zinc-blende SiGe (space group F4̄3m) was studied in PET-MAD-S 1.6 (machine-learned potential), where its configurational energy (Pmma ordering taken as zero) equals 8.854 meV per atom.